At the r²SCAN+rVV10 level, the etch step Cl2(g) → Cl (held as an anion, near the surface but with no covalent bond to it) + Cl (on its neighbour Si and the site's own Si), with the surface's Si-Si (the named bond) parted (the first reaction of Cl2 near the Si-Si back bond of (*Si)2SiCl2; once the site has reacted with 1 Cl2) on Cl-terminated Si(111) with one Cl per top-layer Si atom (1.15 nm² supercell) (remark: an adsorbed atom starts beneath the surface; includes the strain of a crowded layer) shows a zero-point energy contribution to the activation energy from the adsorbed state of -0.01 eV, a zero-point vibrational energy correction to the TS energy, with separated reactants as the zero of energy of 0.00 eV, a ΔZPE_ads (before reaction) of 0.01 eV and a ZPE correction to the reaction energy (separated reactants → product) of 0.01 eV.
According to r²SCAN+rVV10, the etch step (*O)3Si(CH3) + HF(g) → (*O)2SiF(CH3) + *OH (HF breaking the Si-O back bond) on a-SiO₂ with 4.1 Si-CH₃ groups/nm² (reacting Si initially has nearest neighbors O at 1.62, 1.64 and 1.67 Å and C at 1.85 Å and loses its bond to the one at 1.62 Å, 1.45 nm² cell) (remark: one patch of a glass that a learned potential made; one site of one small amorphous model) has a zero-point contribution to the activation barrier measured from the adsorbed reactant of -0.04 eV, a change in zero-point energy from the separated reactants to the transition state of 0.02 eV and a zero-point vibrational energy (ZPVE) correction to the pre-reaction adsorption energy of 0.07 eV.
At the r²SCAN+rVV10 level, the reaction SnH2* → Sn* + H2(g) (elimination from an adsorbed fragment; the group's H leaves with one of its own H atoms) bridging neighbouring atoms of two dimers in one row (Ge and Ge) on Ge-terminated Si(001)-(2×1), clean apart from the reaction site, with Ge as the top atomic layer (2.36 nm² supercell) (remark: the surface rearranged as it relaxed) shows a ZPE correction to the activation barrier, measured from the start of the path of -0.05 eV.